Simulation summary

Task: estimate the r2SCAN+rVV10 result for monoclinic aluminum tantalate in #12.
Answer: density ρ 6.44 g/cc, formation energy with respect to competing phases 31 meV atom⁻¹ and cohesive energy (E_coh) 7.12 eV/atom
In experiments on AlTaO4 (alumotantite, Pbcn), the density is 7.47 g/cm³.

Q: What does DFT (LDA) give for monoclinic GeRu₃ in #12?
A: The density ρ is 11.78 g/cc, the formation energy with respect to competing phases is 130 meV atom⁻¹ and the D(EF) is 0.76 per eV per atom.

Q: What does r2SCAN+U give for anatase HfO2 in I41/amd (no spin)?
A: The density ρ is 8.32 g/cc.
When HfO2 (tetragonal, P42/nmc) is measured, the density is 10.1 g/cm³.

Q: What does r2SCAN+rVV10 give for rhombohedral Ge₂₈Sb₃ in #160?
A: The density ρ is 5.45 g/cc, the formation energy with respect to competing phases is 46 meV atom⁻¹, the cohesive energy (E_coh) is 3.89 eV/atom and the D(EF) is 0.11 per eV per atom.

Q: What does DFT-r2SCAN give for orthorhombic Cu₃SbTe₄ in #31?
A: The density ρ is 6.14 g/cc, the formation energy with respect to competing phases is 23 meV atom⁻¹, the cohesive energy (E_coh) is 2.99 eV/atom and the D(EF) is 0.40 per eV per atom.

Q: What does r2SCANh give for triclinic Cd₁₅Ge₁₆N₃₂Sn in #1 (without spin polarization)?
A: The density ρ is 6.76 g/cc.

Q: What does vdW-DF-cx give for orthorhombic silicon monotelluride in #36?
A: The density ρ is 4.73 g/cc and the formation energy with respect to competing phases is 35 meV atom⁻¹.

Task: estimate the DFT-r2SCAN result for tetragonal Pt₂ReTa₄ in #129.
Answer: density ρ 18.41 g/cc, formation energy with respect to competing phases 34 meV atom⁻¹, cohesive energy (E_coh) 7.79 eV/atom and D(EF) 0.39 per eV per atom

Q: What does DFT-r2SCAN give for cubic As₆Ru₇Ti₄ in #229?
A: The density ρ is 8.86 g/cc, the formation energy with respect to competing phases is 89 meV atom⁻¹, the cohesive energy (E_coh) is 5.29 eV/atom and the D(EF) is 0.63 per eV per atom.

Task: estimate the optB86b-vdW result for trigonal Li₈NaSb₃ in #164.
Answer: density ρ 3.39 g/cc and formation energy with respect to competing phases 3 meV atom⁻¹

Q: What does DFT-r2SCAN give for cubic Cs₂H₆RbY in #225?
A: The density ρ is 3.13 g/cc, the formation energy with respect to competing phases is 58 meV atom⁻¹ and the cohesive energy (E_coh) is 2.41 eV/atom.

Task: estimate the r2SCAN+rVV10 result for GaAl6Sb7 in P63.
Answer: density ρ 4.42 g/cc and cohesive energy (E_coh) 3.44 eV/atom

Task: estimate the r2SCAN+U+rVV10 result for columbite-type nickel niobate.
Answer: density ρ 5.67 g/cc and formation energy with respect to competing phases -43 meV atom⁻¹

Task: estimate the r2SCAN+rVV10 result for Cs4ZnSe3 in Pnma.
Answer: density ρ 4.22 g/cc, formation energy with respect to competing phases 20 meV atom⁻¹ and cohesive energy (E_coh) 2.87 eV/atom

Task: estimate the DFT-r2SCAN result for orthorhombic CaLuO₄Y in #62.
Answer: density ρ 6.47 g/cc, formation energy with respect to competing phases 41 meV atom⁻¹ and cohesive energy (E_coh) 6.77 eV/atom

Q: What does DFT-PBEsol give for monoclinic O₅TiW in #4?
A: The density ρ is 6.34 g/cc and the formation energy with respect to competing phases is 124 meV atom⁻¹.

Task: estimate the r2SCAN+rVV10 result for Rb2Co3Ga13 in Amm2.
Answer: density ρ 5.99 g/cc, formation energy with respect to competing phases 75 meV atom⁻¹, cohesive energy (E_coh) 3.26 eV/atom and D(EF) 0.30 per eV per atom

Task: estimate the DFT-r2SCAN result for orthorhombic Os₃W in #59.
Answer: density ρ 21.66 g/cc, cohesive energy (E_coh) 8.11 eV/atom and D(EF) 0.742 per eV per atom

Task: estimate the r2SCAN+rVV10 result for 3C-SiC in F-43m.
Answer: density ρ 3.23 g/cc, formation energy with respect to competing phases -324 meV atom⁻¹ and cohesive energy (E_coh) 6.59 eV/atom
Measurements on it find a density of 3.2 g/cm³ (cubic, 298 K) and a cohesive energy of 6.34 eV per atom (β (cubic)).

Task: estimate the r2SCAN+rVV10 result for monoclinic B₃Cs₃Se₄Te₂ in #15.
Answer: density ρ 4.52 g/cc, formation energy with respect to competing phases 130 meV atom⁻¹ and cohesive energy (E_coh) 3.74 eV/atom

Task: estimate the r2SCAN+rVV10 result for KSc12Mg12B42 in P6/mmm.
Answer: density ρ 2.78 g/cc, formation energy with respect to competing phases 30 meV atom⁻¹, cohesive energy (E_coh) 5.59 eV/atom and D(EF) 0.19 per eV per atom

Task: estimate the r2SCAN+rVV10 result for Ag2PbMgS4 in I-4.
Answer: density ρ 4.92 g/cc, formation energy with respect to competing phases 130 meV atom⁻¹ and cohesive energy (E_coh) 3.46 eV/atom

Task: estimate the r2SCAN+rVV10 result for rhombohedral CsSbTe₂ in #160.
Answer: density ρ 5.45 g/cc, formation energy with respect to competing phases 25 meV atom⁻¹ and cohesive energy (E_coh) 2.76 eV/atom

Task: estimate the DFT-r2SCAN result for orthorhombic Hf₅N₈Ti₂ in #71.
Answer: density ρ 10.52 g/cc, formation energy with respect to competing phases 26 meV atom⁻¹, cohesive energy (E_coh) 7.18 eV/atom and D(EF) 0.27 per eV per atom